DFT results

r²SCAN predicts that a Ga atom (bonded to 4 O; 3.07 Å from the defect) at interstitial H (charge -1; as a hydroxyl; nearest metals Ga at 2.5 Å, Ga at 2.5 Å, Zn at 2.6 Å, Zn at 2.7 Å and Ga at 3.1 Å) in amorphous Ga-Zn oxide (Ga:Zn = 2:1) (remark: not checked against measurements; a learned potential made the glass; metals trap two of the electrons, and in HSE06 such forms are almost never as stable as charge +1; includes a lasting rearrangement of the glass; without the cell's charged background, about 0.2 eV higher per unit of positive charge; with the core hole its sign may differ) has a Ga 1s binding energy shift in the initial-state approximation, relative to the Ga mean in the pristine film of 0.24 eV and an initial-state ΔBE(Ga 1s) vs. the same atom without the defect of 0.04 eV. r²SCAN gives a Ga atom (bonded to 4 O; 2.73 Å from the defect) at an O vacancy holding one H (charge +1; as H on metal; the missing O was bonded to 3 In and 1 Ga; nearest metals In at 1.9 Å, In at 2.2 Å, In at 2.6 Å, Ga at 2.7 Å and In at 3.8 Å) in amorphous oxide with a metal composition of In:Ga:Zn = 3:2:1 (remark: not checked against measurements; a learned potential made the glass; without the cell's charged background, about 0.2 eV higher per unit of positive charge; with the core hole its sign may differ) a Ga 1s binding energy shift in the initial-state approximation, relative to the Ga mean in the pristine film of 0.14 eV and an initial-state ΔBE(Ga 1s) vs. the same atom without the defect of 0.17 eV. r²SCAN gives a Ga atom (bonded to 5 O; 3.05 Å from the defect) at interstitial H (charge -1; as a hydroxyl; nearest metals Ga at 2.5 Å, In at 2.6 Å, Ga at 2.7 Å, Ga at 3.0 Å and Ga at 3.1 Å) in In-Ga-O in the amorphous phase (In:Ga at. ratio 1:5) (remark: not checked against measurements; a learned potential made the glass; metals trap two of the electrons, and in HSE06 such forms are almost never as stable as charge +1; without the cell's charged background, about 0.2 eV higher per unit of positive charge; with the core hole its sign may differ) a Ga 1s binding energy shift in the initial-state approximation, relative to the Ga mean in the pristine film of 0.13 eV and an initial-state ΔBE(Ga 1s) vs. the same atom without the defect of 0.11 eV. r²SCAN predicts that a Ga atom (bonded to 4 O; 3.72 Å from the defect) at an O vacancy holding two H (charge 0; as two H on metals; the missing O was bonded to 2 In, 1 Ga and 1 Zn; nearest metals In at 2.0 Å, Ga at 2.3 Å, In at 2.5 Å, Zn at 2.5 Å and Zn at 3.4 Å) in a-InGaZnO4 at a low density of 4.75 g/cm³ (remark: not checked against measurements; a learned potential made the glass; with the core hole its sign may differ) has a Ga 1s binding energy shift in the initial-state approximation, relative to the Ga mean in the pristine film of 0.26 eV and an initial-state ΔBE(Ga 1s) vs. the same atom without the defect of -0.15 eV. r²SCAN predicts that a Ga atom (bonded to 5 O; to 6 O without the defect; 3.34 Å from the defect) at interstitial H (charge +1; as a hydroxyl; nearest metals Ga at 2.4 Å, Ga at 2.5 Å, Ga at 2.8 Å, Ga at 3.3 Å and Ga at 3.3 Å) in Ga2O3 with an amorphous structure (remark: not checked against measurements; a learned potential made the glass; includes a lasting rearrangement of the glass; without the cell's charged background, about 0.2 eV higher per unit of positive charge; with the core hole its sign may differ) has a Ga 1s binding energy shift in the initial-state approximation, relative to the Ga mean in the pristine film of -0.11 eV and an initial-state ΔBE(Ga 1s) vs. the same atom without the defect of 0.35 eV. r²SCAN predicts that a Ga atom (bonded to 5 O; 3.81 Å from the defect) at an O vacancy holding one H (charge -1; as H on metal; the missing O was bonded to 2 In and 2 Zn; nearest metals Ga at 1.6 Å, In at 1.6 Å, Zn at 2.1 Å, Ga at 3.2 Å and Zn at 3.4 Å) in amorphous oxide with a metal composition of In:Ga:Zn = 3:1:1 (remark: not checked against measurements; a learned potential made the glass; it may ionize in a larger cell; metals trap two of the electrons, and in HSE06 such forms are almost never as stable as charge +1; without the cell's charged background, about 0.2 eV higher per unit of positive charge; with the core hole its sign may differ) has a Ga 1s binding energy shift in the initial-state approximation, relative to the Ga mean in the pristine film of -0.17 eV and an initial-state ΔBE(Ga 1s) vs. the same atom without the defect of 0.09 eV. r²SCAN predicts that a Ga atom (bonded to 4 O; 3.35 Å from the defect) at an O vacancy holding one H (charge +1; as H on metal; the missing O was bonded to 4 Zn; nearest metals Zn at 1.9 Å, Zn at 2.1 Å, Zn at 2.4 Å, Zn at 2.8 Å and Zn at 2.9 Å) in amorphous In-Ga-Zn oxide (In:Ga:Zn = 1:1:4) (remark: not checked against measurements; a learned potential made the glass; without the cell's charged background, about 0.2 eV higher per unit of positive charge; with the core hole its sign may differ) has a Ga 1s binding energy shift in the initial-state approximation, relative to the Ga mean in the pristine film of -0.12 eV and an initial-state ΔBE(Ga 1s) vs. the same atom without the defect of 0.04 eV. r²SCAN gives a Ga atom (bonded to 5 O; to 4 O without the defect; 2.51 Å from the defect) at interstitial H (charge -1; as a hydroxyl; nearest metals Ga at 2.5 Å, In at 2.7 Å, Ga at 2.8 Å, In at 3.0 Å and Zn at 3.1 Å) in amorphous In-Ga-Zn oxide (In:Ga:Zn = 1:1:2) (remark: not checked against measurements; a learned potential made the glass; the structure isn't a minimum in HSE06; metals trap two of the electrons, and in HSE06 such forms are almost never as stable as charge +1; includes a lasting rearrangement of the glass; without the cell's charged background, about 0.2 eV higher per unit of positive charge; with the core hole its sign may differ) a Ga 1s binding energy shift in the initial-state approximation, relative to the Ga mean in the pristine film of 0.59 eV and an initial-state ΔBE(Ga 1s) vs. the same atom without the defect of 0.43 eV. r²SCAN gives a Ga atom (bonded to 5 O; 2.94 Å from the defect) at interstitial H (charge -1; as a hydroxyl; nearest metals In at 2.7 Å, In at 2.8 Å, In at 2.9 Å, Ga at 2.9 Å and Ga at 2.9 Å) in amorphous oxide with a metal composition of In:Ga:Zn = 2:1:1 (remark: not checked against measurements; a learned potential made the glass; metals trap two of the electrons, and in HSE06 such forms are almost never as stable as charge +1; includes a lasting rearrangement of the glass; without the cell's charged background, about 0.2 eV higher per unit of positive charge; with the core hole its sign may differ) a Ga 1s binding energy shift in the initial-state approximation, relative to the Ga mean in the pristine film of 0.17 eV and an initial-state ΔBE(Ga 1s) vs. the same atom without the defect of -0.10 eV. r²SCAN gives a Ga atom (bonded to 4 O; 3.07 Å from the defect) at interstitial H (charge +1; as a hydroxyl; nearest metals Ga at 2.4 Å, Ga at 2.5 Å, In at 2.5 Å, In at 2.6 Å and Ga at 3.1 Å) in In-Ga-O in the amorphous phase (In:Ga at. ratio 1:1) (remark: not checked against measurements; a learned potential made the glass; without the cell's charged background, about 0.2 eV higher per unit of positive charge; with the core hole its sign may differ) a Ga 1s binding energy shift in the initial-state approximation, relative to the Ga mean in the pristine film of 0.03 eV and an initial-state ΔBE(Ga 1s) vs. the same atom without the defect of 0.15 eV. r²SCAN predicts that a Ga atom (with a share of the trapped electrons; neighbours O at 1.80, 1.88 and 1.91 Å; nearest metal In at 2.87 Å; 1.67 Å from the defect) at an O vacancy (charge 0; the missing O was bonded to 2 In, 1 Ga and 1 Zn; nearest metals Ga at 1.7 Å, In at 2.1 Å, In at 2.4 Å, Zn at 2.7 Å and Zn at 2.9 Å) in amorphous In-Ga-Zn oxide (In:Ga:Zn = 2:1:3) (remark: not checked against measurements; a learned potential made the glass; it may ionize in a larger cell; with the core hole its sign may differ) has a Ga 1s binding energy shift in the initial-state approximation, relative to the Ga mean in the pristine film of -0.51 eV and an initial-state ΔBE(Ga 1s) vs. the same atom without the defect of 0.24 eV. r²SCAN predicts that a Ga atom (bonded to 5 O; 2.45 Å from the defect) at interstitial H (charge -1; as H on metal; nearest metals Ga at 1.6 Å, Ga at 2.5 Å, In at 2.7 Å, Ga at 2.9 Å and Ga at 3.4 Å) in amorphous oxide with a metal composition of In:Ga:Zn = 1:4:1 (remark: not checked against measurements; a learned potential made the glass; usually not the lowest form at this charge; without the cell's charged background, about 0.2 eV higher per unit of positive charge; with the core hole its sign may differ) has a Ga 1s binding energy shift in the initial-state approximation, relative to the Ga mean in the pristine film of -0.05 eV and an initial-state ΔBE(Ga 1s) vs. the same atom without the defect of -0.24 eV. r²SCAN gives a Ga atom (bonded to 5 O; 3.64 Å from the defect) at an O vacancy holding two H (charge +2; as one H on metal and a hydroxyl; the missing O was bonded to 1 Ga and 3 Zn; nearest metals Ga at 1.7 Å, Zn at 2.1 Å, Zn at 2.2 Å, Zn at 2.7 Å and Ga at 3.0 Å) in amorphous In-Ga-Zn oxide (In:Ga:Zn = 1:3:2) (remark: not checked against measurements; a learned potential made the glass; includes a lasting rearrangement of the glass; without the cell's charged background, about 0.2 eV higher per unit of positive charge; with the core hole its sign may differ) a Ga 1s binding energy shift in the initial-state approximation, relative to the Ga mean in the pristine film of -0.36 eV and an initial-state ΔBE(Ga 1s) vs. the same atom without the defect of -0.28 eV. r²SCAN predicts that a Ga atom (bonded to 5 O; to 4 O without the defect; 2.53 Å from the defect) at an O vacancy holding one H (charge -1; as H on metal; the missing O was bonded to 3 In; nearest metals In at 2.1 Å, In at 2.1 Å, In at 2.2 Å, Ga at 3.3 Å and In at 3.3 Å) in amorphous oxide with a metal composition of In:Ga:Zn = 2:1:2 (remark: not checked against measurements; a learned potential made the glass; metals trap two of the electrons, and in HSE06 such forms are almost never as stable as charge +1; without the cell's charged background, about 0.2 eV higher per unit of positive charge; with the core hole its sign may differ) has a Ga 1s binding energy shift in the initial-state approximation, relative to the Ga mean in the pristine film of -0.39 eV and an initial-state ΔBE(Ga 1s) vs. the same atom without the defect of -0.51 eV. r²SCAN predicts that a Ga atom (bonded to 4 O; 2.82 Å from the defect) at interstitial H (charge -1; as H on metal; nearest metals Zn at 1.7 Å, Ga at 1.9 Å, Ga at 2.5 Å, Ga at 2.8 Å and Zn at 3.1 Å) in amorphous In-Ga-Zn oxide (In:Ga:Zn = 1:2:1) (remark: not checked against measurements; a learned potential made the glass; usually not the lowest form at this charge; includes a lasting rearrangement of the glass; without the cell's charged background, about 0.2 eV higher per unit of positive charge; with the core hole its sign may differ) has a Ga 1s binding energy shift in the initial-state approximation, relative to the Ga mean in the pristine film of -0.38 eV and an initial-state ΔBE(Ga 1s) vs. the same atom without the defect of 0.02 eV. r²SCAN gives a Ga atom (bonded to 4 O; 2.60 Å from the defect) at an O vacancy (charge +2; the missing O was bonded to 3 In and 1 Ga; nearest metals In at 2.2 Å, In at 2.4 Å, Ga at 2.6 Å, In at 2.8 Å and In at 3.8 Å) in amorphous In-Ga-Zn oxide (In:Ga:Zn = 4:1:1) (remark: not checked against measurements; a learned potential made the glass; without the cell's charged background, about 0.2 eV higher per unit of positive charge; with the core hole its sign may differ) a Ga 1s binding energy shift in the initial-state approximation, relative to the Ga mean in the pristine film of 0.14 eV and an initial-state ΔBE(Ga 1s) vs. the same atom without the defect of 0.20 eV.